- OH-terminated amorphous SiO2 (4.1 OH nm⁻²), reaction [C2F3O2]* + MoO2Cl2 → Cl* + [C2F3O2]MoO2Cl at a full inhibitor layer of CF3COOH (bound by CF3COOH + OH* → C2O2F3* + H2O; 3.4 per nm²), 1.45 nm² surface unit cell, gas-phase pressure of 10 Pa: transition-state theory on r2SCAN+rVV10 (remark: not checked against measurements; one patch of a glass that a learned potential made; the slab has a lower form; with estimated vibrations) log10(ν / s⁻¹) of the reaction out of the adsorbed state at 400 °C 11.6, lg(k/s⁻¹) for the reaction starting from the adsorbed state, 400 °C -1.3
- InGaZnO4 [P2/m], Al on Ga's site next to a vacancy of Ga, Ga and Zn ordered in rows, charge -2, spin 1/2, about Cs symmetry, nucleus: Zn with 5 O at 1.99 to 2.08 Å, 2.08 Å from the atom with the most spin, mean of 2 alike: PBEsol on HSE06 geometries (remark: the isotropic part lacks core polarization) ⁶⁷Zn Fermi contact parameter a -9.87 MHz, ⁶⁷Zn dipolar hyperfine coupling T (A∥ = a_iso + 2T) -0.64 MHz
- Σ25 (710)[001] symmetric tilt grain boundary in bcc Ta: PBEsol+SOC + Landauer transport (remark: the same calculation in r2SCAN missed its lab check) RA 0.436 fΩ m², mean electron reflectance 44.1 %, Landauer–Büttiker conductance per unit area 1.011 ×10¹⁵ S/m²
- amorphous Si3N4 with 4.3 NH2 and 4.3 NH per 100 Å² of surface, reaction N-H* + PH3 → N-PH2* + H2, 1.16 nm² surface unit cell, gas-phase pressure of 10 Pa: transition-state theory on r2SCAN+rVV10 (remark: this method missed its lab check on sticking probabilities; its edge-sharing tetrahedra may be unusually reactive; one patch of a glass that a learned potential made; the slab has a lower form) log10(ν / s⁻¹) of the reaction out of the adsorbed state at 250 °C 10.9, lg(k/s⁻¹) for the reaction starting from the adsorbed state, 250 °C -11.3
- gaseous GeMe(OMe)2⁺, singlet, cation of: dimethoxo(methyl)germanium: ωB97X-D3(BJ) Ge–C distance (center to ligand) 1.902 angstrom, distance from the Ge centre to the nearest ligand O atom 1.692 angstrom, maximum Ge–O distance (central atom to ligand) 1.702 angstrom, minimum bond angle θ(C–Ge–O) 120 °, maximum C-Ge-O angle 127 °, angle subtended at Ge by two O atoms 113 °
- gaseous AsH(NMe2)⁻, singlet, anion of: (dimethylamido)hydridoarsenic: ωB97X-D3(BJ) As–H distance (center to ligand) 1.556 angstrom, r(As-N) 1.916 angstrom, H–As–N interatomic angle 95 °
- gas-phase dissociative ionization e⁻ + CuCp(NMe3) → Cu(NMe3)⁺ + Cp + 2 e⁻: PBE0-D3(BJ)//ωB97X-D3(BJ) (remark: not checked against measurements) thermochemical onset at 0 K 8.73 eV
- (101)[010] symmetric tilt boundary of a θ-CuAl2 bicrystal with boron in interstitial boundary sites, solute coverage 4.34 atoms/nm²: LAK + Landauer transport (remark: the same calculation in r2SCAN missed its lab check on pure metals' clean boundaries; a lower structure of the clean boundary exists; the solute changed the boundary's structure; may not be converged) increase in resistance-area product over the clean boundary 0.281 fΩ m², RA 0.957 fΩ m², mean electron reflectance 47.8 %, Landauer–Büttiker conductance per unit area 0.4993 ×10¹⁵ S/m²
- Ge-substituted rutile TiO2 (1 Ge_Ti per 16-f.u. cell), stress-free, space group Fmmm, the ideal rutile cell's axes a ≤ b, single domain at 0 K and fixed strain: r2SCAN+rVV10 with PBEsol's Born charges and ε∞ (remark: this method missed its lab check; functionals disagree over twofold along one direction; undoped rutile TiO2 comes out much too soft) ⟨εs⟩ 214, static dielectric tensor component εaa 179, b-axis static dielectric constant 179, static dielectric tensor component εcc 284
- missing O atom with F added, near the boundary of amorphous SiO2 on amorphous InGaZnO4 (model 2), a-SiO2 side of interface 1, d = 5.7 Å: HSE (remark: one site in one model; one charge is only metastable; this method missed its lab check) Fermi level above the amorphous InGaZnO4 VBM at which charge states +1 and 0 have equal formation energy 3.66 eV
- NiAl [Pm-3m], free-standing 2.23 nm thick (110) film, 11 atomic layers, 300 K, current along [001]: r²SCAN (remark: not checked against measurements) Sharvin conductance per unit width 27.6 G₀/nm, area-normalized ballistic conductance 0.962 ×10¹⁵ S/m², ballistic conductance per unit area relative to bulk 0.974, electrical conductivity normalized to the bulk value for the same constant relaxation time 0.833
- WC [P-6m2], free-standing 0.65 nm diameter [10-10] nanowire, 16 atoms per repeat, as W8C8, 300 K, current along the wire: PBEsol + non-self-consistent spin-orbit coupling on rescaled r2SCAN geometries (remark: not checked against measurements; functionals differ widely on its moments) ballistic electrical conductance for a chemical potential shift of -0.2 eV 1.76 G₀, ballistic electrical conductance for a chemical potential shift of -0.1 eV 0.443 G₀, ballistic electrical conductance for a chemical potential shift of +0.1 eV 0.595 G₀, ballistic electrical conductance for a chemical potential shift of +0.2 eV 1.83 G₀
- polar dissociation of an isolated SeH(NCO) molecule to Se(NCO)⁺ and H⁻ by electron impact: r2SCAN-D4//ωB97X-D3(BJ) (remark: not checked against measurements) thermochemical onset at 0 K 11.19 eV
- tetragonal rutile SnO2, N at the O position, neutral defect, S = 1/2, concentration 1 × 10²⁰ cm⁻³, directionally averaged: r2SCAN + T-matrix and Boltzmann transport (remark: this method missed its lab check; leaves out scattering by the defect's spin or reorientation) loss of lattice thermal conductivity (LTC) at room temperature 3.3 %, excess thermal resistivity at room temperature 0.72 m K/kW
- one potassium atom on an unsupported 1T-phase SnS2 monolayer with one sulfur vacancy on the upper side: rev-vdW-DF2 on r2SCAN+rVV10 geometries (remark: the same calculation in r2SCAN+rVV10 missed its lab check) binding energy at the global-minimum site with respect to the free atom, positive if bound 2.92 eV, relative energy of the permeation transition state (reference: isolated atom) -0.55 eV, energy of the most strongly bound site measured from the adatom state on the pristine sheet -0.27 eV, energy relative to an adatom on the pristine sheet at the transition state for passing through 2.10 eV
- wurtzite ZnO, 180° domain wall, (10-10) wall plane, IDB* zigzag inversion domain boundary, +3% biaxial strain perpendicular to the c axis: r2SCAN+rVV10 (remark: not checked against measurements; small changes of the gap are unreliable) calculated VBM–CBM gap (of a single domain, on the supercell's k-mesh) 1.24 eV, calculated VBM–CBM gap (with the walls, on the supercell's k-mesh) 1.23 eV, ΔE_VBM relative to a single domain 0.02 eV, Ec − Ec(single domain) 0.01 eV
- B-Ta2O5, Ca at the Ta position: DD-RSH-CAM E(-1/-2) - E_VBM 1.76 eV, E_CBM - E(-1/-2) 3.89 eV, E(-2/-3) - E_VBM 2.44 eV, E_CBM - E(-2/-3) 3.21 eV
- isolated neutral Ge–Br diatomic system, lowest-energy state found, classical scattering from the repulsive branch, as a function of c.m. collision energy: scalar-relativistic ωB97M-V (remark: not checked against measurements) elastic momentum-transfer cross section Qm at 100 eV 4.09 Å², elastic momentum-transfer cross section Qm at 300 eV 2.50 Å², elastic momentum-transfer cross section Qm at 1000 eV 1.39 Å², elastic momentum-transfer cross section Qm at 3000 eV 0.723 Å²
- displacement of 2 H2O from [Hf(OH)2(H2O)6]²⁺(aq) by C2H2O4(aq) to form [Hf(C2O4)(H2O)6]²⁺(aq), ligand, in any protonation state: oxalate: PBE0-D3(BJ)/SMD//B3LYP-D4 with 12 explicit outer waters (remark: not checked against measurements, and ωB97M-V/SMD's mean absolute error on binding constants is 1.8 log units) common logarithm of the reaction equilibrium constant at 25 °C 13.8
- isolated neutral Li–Br diatomic system, lowest-energy state found, classical scattering from the repulsive branch, as a function of c.m. collision energy: scalar-relativistic ωB97M-V (remark: not checked against measurements) elastic momentum-transfer cross section Qm at 100 eV 1.88 Å², elastic momentum-transfer cross section Qm at 300 eV 0.939 Å², elastic momentum-transfer cross section Qm at 1000 eV 0.376 Å², elastic momentum-transfer cross section Qm at 3000 eV 0.138 Å²
- CH3Cl on Al/Sc-terminated Al3Sc(111): optB88-vdW//rev-vdW-DF2 (remark: the same calculation in rev-vdW-DF2 missed its lab check) adsorption energy, with more negative values meaning stronger binding -0.64 eV, reaction energy to form it from the gases CH4, HCl and H2 0.19 eV
- porous organosilicate glass (SiCOH) with a CH3:Si ratio of 2:3 (Si27C18O45H54 model), reaction Si-CH3 + NH3 → Si-NH2 + CH4 of one molecule with one Si-CH3 bond, for one representative 1.84 Å Si–C bond, attacked Si coordinated by 3 O and 1 C, leaving C by 3 H and 1 Si, at 109°, 111° and 112° to the breaking bond: r2SCAN on r2SCAN+rVV10 geometries (remark: barely checked against measurements; the glass is a bond-switching model; probably about 0.2 eV too low, to judge by coupled cluster on molecules) reaction barrier measured from the free molecule and the empty glass 2.38 eV, transition-state energy above the molecule's lowest state beside the bond 2.62 eV
- amorphous In-Ga-Zn oxide (In:Ga:Zn = 1:1:2), hydroxyl's H at interstitial H (charge +1): LAK on r2SCAN geometries (remark: such values missed their lab check, which had only other elements; a learned potential made the glass; some sites include a lasting rearrangement of the glass) ²H nuclear quadrupole coupling constant C_Q for H on O coordinated to 1 In and 2 Zn (mean absolute value, 6 sites) 0.246 MHz
- oxidation by aqueous peracetic acid (PAA) of the Ge–Ge bond in germanium modeled as a GeF3–GeH3 cluster, 3 extra explicit H2O, [etchant] = 1 M, multistep oxidation pathway: ωB97M-V/SMD//B3LYP-D4 (remark: this method missed its lab check; B3LYP-D4 and ωB97M-V disagree, so the saddle may be misplaced; ωB97M-V's barriers for Ge and SiGe are far above those from measured etch rates) Gibbs free energy barrier at 25 °C (largest rise from the reactants or any preceding minimum) 78.0 kJ mol⁻¹, base-10 logarithm of the per-bond Eyring rate in s⁻¹ at 25 °C and an etchant concentration of 1 mol L⁻¹ -0.9, log k2 (Eyring, per bond, k2 in M⁻¹ s⁻¹, 25 °C, infinite dilution) -0.9
- splitting of CH3NH2* into CH3* and NH2* on the Mo3Si(110) surface with silicon as the outermost layer: harmonic transition-state theory on optB88-vdW//rev-vdW-DF2 (remark: the same calculation in rev-vdW-DF2 missed its lab check on barriers) 200 °C forward rate constant, log10(k/s⁻¹) -7.7, 300 °C forward rate constant, log10(k/s⁻¹) -4.0, 400 °C forward rate constant, log10(k/s⁻¹) -1.3, log10 of the reverse rate constant in s⁻¹ at 300 °C, per site at unit coverages -9.8, log10 of the reactive uptake coefficient per gas-surface collision at T = 300 °C -10.4
- ring-opening reaction of cyclo[CCCCH(O)CHCH]* to adsorbed CCHCHCH(O)CC over Mo(321): harmonic transition-state theory on r2SCAN+rVV10//rev-vdW-DF2 (remark: the same calculation in rev-vdW-DF2 missed its lab check on barriers; the barrier may be too low, as DFT didn't follow the whole path) 200 °C forward rate constant, log10(k/s⁻¹) 6.0, 300 °C forward rate constant, log10(k/s⁻¹) 7.2, 400 °C forward rate constant, log10(k/s⁻¹) 8.1, log10(k_−1/s⁻¹), reverse step, T = 300 °C 2.7
- TaO(OH)2-NHTaO(OH)2 + H2O reaction (aq, Ta–N cleavage, cluster model of oxidized Ta nitride surface), neat H₂O, hydrolytic route, 3 added explicit H₂O: ωB97M-V/SMD//B3LYP-D4 (remark: this method missed its lab check; includes the metal's uptake of water; the metal may hold too few waters; forms with a further bridge, which can be much lower, were left out) ΔE_elec of the reactant complex vs. separated reactants -179.8 kJ mol⁻¹, transition-state electronic energy for Ta–N bond cleavage relative to separated reactants -129.9 kJ mol⁻¹, relative electronic energy of the product complex (separated reactants set to zero) -200.1 kJ mol⁻¹
- gas-phase dissociative ionization e⁻ + MePO3H2 → PO(OH)2⁺ + CH3 + 2 e⁻, parent molecule: methylphosphonic acid: PBE0-D3(BJ)//ωB97X-D3(BJ) (remark: not checked against measurements) thermochemical onset at 0 K 12.02 eV
- WN [Pm-3m], Au on N's site: RPBE on r2SCAN geometries (remark: not checked against measurements) dissolution energy of Au with bulk Au and N2 as reference states 4.89 eV
- gaseous SiMe⁺, singlet, cation of: methylsilicon: ωB97X-D3(BJ) Hirshfeld atomic charge of Si 0.86 e, Hirshfeld charge of the methyl ligand 0.14 e
- amorphous Al2O3 with 7.2 OH per nm², O atom (in C2F3O2; bonded to C, and to Al of the surface) of reacted CF3COOH (split into C2F3O2 (on Al) and H (on O)), coverage 0.90 per nm²: r2SCAN+rVV10 (remark: one small patch, and a learned potential made the glass; the surface is metastable, as it has a lower form; other products may be lower) length of the O–C bond 1.26 angstrom, d(O–Al_surf) 1.87 angstrom, height above the topmost non-hydrogen atom of the adsorbate-free surface 0.0 angstrom
- amorphous oxide of In and Ga in the atomic ratio 1:1, H atom (neighbours Ga at 1.92 Å (which has 4 O); nearest O at 2.11 and 2.18 Å) with the most spin in its sphere at interstitial H (charge 0; as H on metal; nearest metals Ga at 1.9 Å, Ga at 2.5 Å, In at 2.7 Å, Ga at 2.7 Å and In at 2.7 Å): r²SCAN (remark: a learned potential made the glass; this form is never the stable one in HSE06) one-third of the trace of the ¹H hyperfine tensor 1139 MHz, ¹H hyperfine coupling tensor principal component (smallest in magnitude) 1134 MHz, second-strongest principal hyperfine coupling to the hydrogen-1 nucleus 1139 MHz, ¹H hyperfine interaction along the principal axis of strongest coupling 1145 MHz